Computed values

formula & case & theory & remark & result \\
\hline
Ge(001) 2×1 surface without co-adsorbates & reaction SiH2Cl* → SiH2* + Cl* (decomposition of an adsorbed fragment; the group's Cl moves to a surface Ge atom that is bonded to its site, and its Si atom bonds to a surface Ge atom that is bonded to its site) at neighbouring atoms of two dimers in one row (Ge-SiH2Cl and Ge-Cl), A = 2.56 nm² per surface cell & rev-vdW-DF2//r²SCAN+rVV10 & not checked against measurements; the reference surface relaxed to a lower form & energy of reaction 0.27 eV; energy of reaction to the product, lowest-energy site found 0.18 eV \\
the reaction RuCl(CO)* → Ru(CO)* + Cl* on Al/Ru-terminated RuAl(110) & - & rev-vdW-DF2 & this method puts whole depositions too far uphill & energy change of the surface reaction, each species adsorbed on its own 0.46 eV \\
Si0.5Ge0.5(100)-(2×1), with one F on each dimer atom & etch step (*Ge)(*Si)GeF2 + F2(g) → (*Si)GeF3 + *GeF (F2 breaking the Ge-Ge back bond; once the site has reacted with 1 F2), at the Ge that starts bonded to F at 1.72, F at 1.78, Si at 2.40 and Ge at 2.43 Å, whose 2.43 Å bond breaks, 1.22 nm² cell & r²SCAN+rVV10 & not checked against measurements; one random arrangement of the alloy & energy change on forming the product from the separated reactants -6.02 eV; reaction energy ΔE at the best site identified (product minus isolated reactants) -6.18 eV \\
reaction Zr(CH3O)(MeCp)2(CH3)* + H* → Zr(CH3O)(MeCp)2* + CH4* on Si-terminated ZrSi2(021) (axes c < a < b) & - & rev-vdW-DF2 & this method puts whole depositions too far uphill & energy change of the surface reaction, each species adsorbed on its own -0.37 eV \\
dissociation step *Ir(CH$_{2}$CHCH$_{2}$)(CO) → *Ir(CH$_{2}$CHCH$_{2}$) + *CO on the (100) facet of Ir & - & RPBE//rev-vdW-DF2 & this method puts whole depositions too far uphill & energy change of the surface reaction, each species adsorbed on its own -0.16 eV \\
α-cristobalite SiO$_{2}$(101) with single silanols (one OH per surface Si) at 4.9 per nm² & reaction O-Sb(OEt)2* → O-Sb(OH)(OEt)* + CH2=CH2 (alkene elimination; following O-H* + Sb(OEt)3 → O-Sb(OEt)2* + EtOH; the grafted Sb is bonded to one O of the surface), A = 1.63 nm² per surface cell & RPBE//r²SCAN+rVV10 & not checked against measurements & reaction energy including product desorption 0.54 eV; reaction energy to the separated products at the best site found 0.23 eV; energy change of reaction up to the adsorbed products 0.53 eV; energy needed to release the adsorbed product into the gas phase 0.01 eV \\
reaction H$_{2}$O* + Cl* → HCl* + OH* on Al-terminated Ni$_{2}$Al$_{3}$(10$\bar{1}$1) & - & rev-vdW-DF2 & not checked against measurements & energy change of the surface reaction, each species adsorbed on its own 0.69 eV \\
β-Si$_{3}$N$_{4}$(0001) surface with 6.0 NH$_{2}$/nm² and 6.0 NH/nm² & reaction N-Zr(NEtMe)3* + N2H4 → N-Zr(NEtMe)2(NHNH2)* + HNEtMe (co-reactant's ligand exchange; following N-H* + Zr(NEtMe)4 → N-Zr(NEtMe)3* + HNEtMe; the grafted Zr is bonded to one NH and one NH2 of the surface), in-plane supercell area of 1.50 nm² & rev-vdW-DF2//r²SCAN+rVV10 & not checked against measurements & final-state energy with the by-product desorbed, referenced to the isolated reactants 0.28 eV; E(separated products) − E(separated reactants) at the best site found -0.42 eV; E(adsorbed products before desorption) − E(separated reactants) 0.17 eV; energy change on desorption of the product molecule (adsorbed → gas) 0.11 eV \\
fragmentation of adsorbed AlH(CH$_{3}$)Cl into AlHCl and CH$_{3}$ adspecies on Al-terminated NiAl(100) & - & RPBE//rev-vdW-DF2 & this method puts whole depositions too far uphill & energy change of the surface reaction, each species adsorbed on its own -0.29 eV \\
Si$_{2}$H$_{6}$(a) → SiH$_{3}$SiH$_{2}$(a) + H(a) on Si-terminated NbSi$_{2}$(10$\bar{1}$2) predosed to a coverage of 6.5 Br atoms/nm² & in-plane cell area 1.53 nm² & r²SCAN+rVV10//rev-vdW-DF2 & not checked against measurements; the surface itself rearranges; an adsorbed state may be short-lived; the layer rearranges into a higher form than its reference, and a lower one may exist & energy change of the surface reaction, each species adsorbed on its own -0.48 eV \\
elementary step *N$_{2}$H$_{4}$ → 2 *NH$_{2}$ on Mo(321) in the presence of 2.7 preadsorbed CH$_{2}$CHCH$_{2}$ species per nm² & in-plane cell area 1.11 nm² & RPBE//rev-vdW-DF2 & not checked against measurements; the layer rearranges into a higher form than its reference, and a lower one may exist & energy change of the surface reaction, each species adsorbed on its own -2.97 eV \\
elementary step AlH(CH$_{3}$)$_{2}$Cl* → AlH(CH$_{3}$)$_{2}$* + Cl* on the Al/Cu-terminated η2-CuAl(001) surface, with cell axes ordered b < c < a & - & optB88-vdW//rev-vdW-DF2 & this method puts whole depositions too far uphill & energy change of the surface reaction, each species adsorbed on its own 0.05 eV \\
4H-SiC(000-1), with one H on each top C atom & etch step (*Si)3CH + F(g) → (*Si)3C• + HF(g) (F• taking H), 0.98 nm² cell & rev-vdW-DF2//r²SCAN+rVV10 & not checked against measurements; on the hexagonally stacked one of this polytype's two terraces & energy change of reaction, separated reactants to products after desorption -1.81 eV; energy of reaction from the isolated reactants to the adsorbed products, without desorption -2.27 eV; energy of the desorbed gaseous product relative to its adsorbed state 0.47 eV \\
AlBrI$_{2}$(ads) → AlBrI(ads) + I(ads) on Al-terminated D023-ZrAl$_{3}$(110) & - & r²SCAN+rVV10//rev-vdW-DF2 & this method puts whole depositions too far uphill & energy change of the surface reaction, each species adsorbed on its own -0.17 eV \\
the reaction CHCCHCC* → CCCHCC* + H* on Al/Co-terminated CoAl(110) precovered with 3.3 I per nm² & 0.91 nm² cell & optB88-vdW//rev-vdW-DF2 & not checked against measurements & energy change of the surface reaction, each species adsorbed on its own 0.18 eV \\
surface step H$_{2}$* → 2 H* over Al-terminated Al$_{3}$Ti(110) carrying 11.4 Cl per nm² & in-plane cell area 1.4 nm² & r²SCAN+rVV10//rev-vdW-DF2 & not checked against measurements; the surface itself rearranges; an adsorbed state may be short-lived; the layer rearranges into a lower form than its reference; the layer has a lower arrangement that the search missed; may include a further rebuilding of the surface & energy change of the surface reaction, each species adsorbed on its own -0.68 eV \\
HCOOH* → HCO* + OH* on C$_{2}$H$_{5}$-precovered Ru(0001) (4.9 C$_{2}$H$_{5}$/nm²) & in-plane cell area 1.02 nm² & r²SCAN+rVV10//rev-vdW-DF2 & not checked against measurements; the layer has a lower arrangement that the search missed; the search may have missed a lower arrangement of the layer & energy change of the surface reaction, each species adsorbed on its own -0.41 eV \\
reaction NH$_{3}$* + O* → NH$_{2}$* + OH* on Si-terminated Mo$_{5}$Si$_{3}$(110) & - & optB88-vdW//rev-vdW-DF2 & not checked against measurements & energy change of the surface reaction, each species adsorbed on its own -0.15 eV \\
(2×1) Si(100) with one fluorine atom chemisorbed on each atom of the surface dimers & etch step (*Si)2(*SiF)SnF + F2(g) → (*Si)2SnF2 + *SiF2 (F2 breaking the Sn-Si dimer bond; Sn in place of the reacting Si atom), simulation cell of 1.18 nm² & rev-vdW-DF2//r²SCAN+rVV10 & not checked against measurements & energy change on forming the product from the separated reactants -7.19 eV \\
hydroxylated monoclinic ZrO$_{2}$($\bar{1}$11) with 4.5 bridging OH/nm² & reaction O-Zr(C5H5)(NMe2)2* + O3 → O-Zr(C5H5)(NMe2)(NMeCH2-OOOH)* (oxidant's insertion; following O-H* + ZrCp(NMe2)3 → O-Zr(C5H5)(NMe2)2* + HNMe2; the grafted Zr is bonded to two O of the surface), A = 1.33 nm² per surface cell & RPBE//r²SCAN+rVV10 & not checked against measurements; other bonds change too & E(product) − E(separated reactants) -1.45 eV \\
the reaction Co(tmeda)Cl2* + SiI3* → Co(tmeda)Cl* + SiClI3* on Si-terminated CoSi2(111) & tmeda: tetramethylethylenediamine & rev-vdW-DF2 & this method puts whole depositions too far uphill & energy change of the surface reaction, each species adsorbed on its own 0.44 eV \\
(110) surface of tantalum carrying 0.8 Cl per nm² on the terrace & etch step *TaO + *Cl → TaOCl(g) (the Ta is an adatom, and takes Cl from the terrace), surface area of 1.23 nm² per cell & RPBE//r²SCAN+rVV10 & not checked against measurements; its electronic state is in doubt; the open-shell product is less sure & ΔE to the separated products 4.47 eV; energy of the desorbed gaseous product relative to its adsorbed state 4.50 eV \\
CH$_{3}$CHCH$_{2}$* → CH$_{2}$CHCH$_{2}$* + H* step on a θ-CuAl$_{2}$(101) slab with mixed Al/Cu termination & - & optB88-vdW//rev-vdW-DF2 & not checked against measurements; the surface itself rearranges & energy change of the surface reaction, each species adsorbed on its own 0.04 eV \\
amorphous phase of Nb$_{2}$O$_{5}$ & reaction Nb-O + HBr → Nb-Br + H-O of one molecule with one Nb-O bond, single typical site: bond length 1.94 Å, Nb under attack with 7 O neighbors, departing O with 2 Nb neighbors and a bond angle of 166° & PBE0-D3(BJ) on r²SCAN+rVV10 geometries & the same calculation in r2SCAN+rVV10 missed its lab check on reaction energies; a learned potential made the glass; other bonds change too; the search is unsure in glasses with a metal; the attacked bond doesn't fully break & reaction energy relative to the gas-phase molecule and the pristine glass (negative = exothermic) 0.11 eV \\
CNH* dissociation to CN* + H* on the Ti$_{5}$Si$_{3}$(0001) surface exposing both Si and Ti & - & r²SCAN+rVV10//rev-vdW-DF2 & not checked against measurements; run without spin, with rev-vdW-DF2's change with spin added; the program warned about an electronic state; an adsorbed atom has sunk below the surface & energy change of the surface reaction, each species adsorbed on its own -1.03 eV \\
the reaction H2* → 2 H* on Rh(211) precovered with 2.2 (MeCp) per nm² & 1.78 nm² cell & optB88-vdW//rev-vdW-DF2 & not checked against measurements; an adsorbed state may be short-lived; it may split as it lands & energy change of the surface reaction, each species adsorbed on its own -0.54 eV \\
the reaction Ni(dmap)2* → Ni(dmap)* + dmap* on Ni/Si-terminated NiSi(010) (axes b < a < c) & dmap: 1-dimethylamino-2-propoxide & rev-vdW-DF2 & this method puts whole depositions too far uphill & energy change of the surface reaction, each species adsorbed on its own -2.15 eV \\
hydrogenated amorphous silicon carbide (a-SiC:H, 42 at.% H, Si$_{40}$C$_{44}$H$_{60}$ cell) & reaction Si-H + CH3OH → Si-OCH3 + H2 of one molecule with one Si-H bond, a single 1.49 Å bond taken as typical, Si under attack has 1 Si–H and 3 Si–C bonds, leaving H is bonded to 1 Si & PBE0-D3(BJ) on r²SCAN+rVV10 geometries & the same calculation in r2SCAN+rVV10 missed its lab check on reaction energies; the glass is a bond-switching model & reaction energy E$_{rxn}$ (w.r.t. the isolated molecule and bare glass, by-product outgassed, negative if downhill) -0.38 eV \\
reaction Hf(MeCp)(NH2)* + H* → Hf(NH2)* + MeCpH* on Hf/N-terminated HfN(100) & MeCpH: 1-methylcyclopentadiene & r²SCAN+rVV10//rev-vdW-DF2 & this method puts whole depositions too far uphill & energy change of the surface reaction, each species adsorbed on its own 1.95 eV \\
amorphous SiOCN containing 11 atomic percent hydrogen (modeled as Si$_{40}$O$_{40}$N$_{18}$C$_{10}$H$_{14}$) & reaction Si-N + HBr → Si-Br + H-N of one molecule with one Si-N bond, for one typical Si–N bond of length 1.73 Å, Si bound to 3 O and 1 N, departing N bound to 3 Si, Si–N–Si angles of 115° and 122° to this bond & r²SCAN on r²SCAN+rVV10 geometries & the same calculation in r2SCAN+rVV10 missed its lab check on reaction energies; the glass is a bond-switching model & reaction energy relative to the gas-phase molecule and the pristine glass (negative = exothermic) 0.90 eV \\
CC(O)CHC(O)O(a) → OC(O)CHCO(a) + C(a) on the platinum (111) surface & - & RPBE//rev-vdW-DF2 & not checked against measurements & energy change of the surface reaction, each species adsorbed on its own -0.61 eV \\
the reaction Al(CH3)3Cl* → Al(CH3)2Cl* + CH3* on Ni(111) & - & r²SCAN+rVV10//rev-vdW-DF2 & this method puts whole depositions too far uphill; a bond is so stretched that an adsorbate may be little more than its pieces; a pose with a barely broken bond is lower & energy change of the surface reaction, each species adsorbed on its own -0.26 eV \\